DFT results

| formula | system | functional | remark | result |
|---|---|---|---|---|
| interstitial hydrogen near the interface between amorphous SiO2 and the underlying amorphous InGaZnO4 | host a-SiO2, depth from interface 1: 5.7 Å, bonded neighbors: 1 O at q = +1, 1 Si at q = -1, Fermi level: VBM of a-InGaZnO4, reservoir: H2 molecules | DFT-r2SCAN | one site in one model; not checked against measurements | formation energy (charge 0) 2.26 eV |
| chlorine substituting for oxygen in amorphous indium gallium zinc oxide (In:Ga:Zn = 2:2:1) | O site, original bond lengths Ga–O 1.93 Å, In–O 2.09 and 2.15 Å, Zn–O 2.15 Å, E_F at the CBM, referenced to ½Cl2 and ½O2 | DD-PBE0 | a learned potential made the glass; not checked against measurements; one site in one model; includes a lasting rearrangement of the glass | formation energy (charge -1) 3.03 eV |
| Mo(NH3)F2 adsorbed on Mo/N-terminated β-Mo2N(001) | - | RPBE//rev-vdW-DF2 | the same calculation in rev-vdW-DF2 missed its lab check | formation energy (against Mo(s), HF(g), NH3(g) and H2(g)) -2.01 eV |
| substitutional nitrogen impurity (N_O) in an amorphous oxide of In and Zn in the atomic ratio 1:3 | O site originally coordinated by three Zn (1.96, 1.96, 1.99 Å) and one In (2.18 Å), E_F at the CBM, referenced to ½N2 and ½O2 | HISS | a learned potential made the glass; not checked against measurements, and a related check on crystals missed; a single hole may be bound too weakly; one site in one model; may include the glass's own relaxation | formation energy (charge 0) 4.92 eV |
| cyclo[CH2CH2CH2CH2CH] on the Si termination of IrSi(011) (axis setting b < a < c) | - | RPBE//rev-vdW-DF2 | the same calculation in rev-vdW-DF2 missed its lab check | formation energy (against CH4(g) and H2(g)) 4.46 eV |
| TaCl* on the N-terminated ε-TaN(10-11) surface | - | rev-vdW-DF2 | this method missed its lab check | formation energy (against Ta(s), HCl(g) and H2(g)) -1.39 eV |
| OH_ads on molybdenum (110) | - | RPBE//rev-vdW-DF2 | the same calculation in rev-vdW-DF2 missed its lab check | formation energy (against H2O(g) and H2(g)) -0.88 eV |
| chlorine substituting for oxygen in amorphous indium gallium zinc oxide (In:Ga:Zn = 1:3:6) | on O site, pre-defect bond distances to Ga/Zn/Zn = 1.82/1.87/1.94 Å, E_C − E_F = 0, w.r.t. ½Cl2 and ½O2 | DFT-HSE06 | a learned potential made the glass; not checked against measurements; one site in one model | formation energy (charge +1) 2.24 eV |